Calculated properties

r²SCAN run on Mg₂YP₂ (P3̄m1, #164) finished: Vzz(P) = 0.12 ×10²¹ V/m², asymmetry parameter η of the P EFG tensor = 0.00
r²SCAN run on SnTa₄GeC₂ (P6̄m2, #187) finished: Vzz(Sn) = -21.8 ×10²¹ V/m², asymmetry parameter η of the Sn EFG tensor = 0.00, Vzz(Ge) = -11.2 ×10²¹ V/m², asymmetry parameter η of the Ge EFG tensor = 0.00, unsigned quadrupole coupling constant (QCC) of Ge = 53.0 MHz, highest-frequency Ge NQR line = 8.83 MHz
r²SCAN run on In₃Cu₇Y₂ (P2/m, #10) finished: Vzz(Y) = 3.81 ×10²¹ V/m², asymmetry parameter η of the Y EFG tensor = 0.38
r²SCAN run on CaSr₂Ba₅ (Pmc2₁, #26) finished: Vzz(Ca) = -0.74 ×10²¹ V/m², asymmetry parameter η of the Ca EFG tensor = 0.64, unsigned quadrupole coupling constant (QCC) of Ca = 0.726 MHz, highest-frequency Ca NQR line = 0.149 MHz
r2SCAN+U run on Np₃ScK₂O₁₂ (C2/m, #12) finished: Vzz(K) = 0.39 ×10²¹ V/m², asymmetry parameter η of the K EFG tensor = 0.49, unsigned quadrupole coupling constant (QCC) of K = 0.572 MHz, highest-frequency K NQR line = 0.297 MHz, Vzz(Sc) = 1.04 ×10²¹ V/m², asymmetry parameter η of the Sc EFG tensor = 0.49
r²SCAN run on Ga₂Cu₃La₂ (C2/m, #12) finished: Vzz(La) = -3.72 ×10²¹ V/m², asymmetry parameter η of the La EFG tensor = 0.83, unsigned quadrupole coupling constant (QCC) of La = 18.5 MHz, highest-frequency La NQR line = 3.68 MHz, Vzz(Ga) = 3.59 ×10²¹ V/m², asymmetry parameter η of the Ga EFG tensor = 0.21
r²SCAN run on Bi₂Pd₂TiMg (I4̄2d, #122) finished: Vzz(Mg) = 0.103 ×10²¹ V/m², asymmetry parameter η of the Mg EFG tensor = 0.00, unsigned quadrupole coupling constant (QCC) of Mg = 0.498 MHz, highest-frequency Mg NQR line = 0.149 MHz, Vzz(Ti) = -0.42 ×10²¹ V/m², asymmetry parameter η of the Ti EFG tensor = 0.00
r²SCAN run on La2ScZrO (P4/mmm) finished: Vzz(O) = -2.13 ×10²¹ V/m², asymmetry parameter η of the O EFG tensor = 0.00, unsigned quadrupole coupling constant (QCC) of O = 1.32 MHz, highest-frequency O NQR line = 0.395 MHz